1. tetragonal Pt₂Ta₅Ti in #115: GGA-PBEsol bulk modulus 235 GPa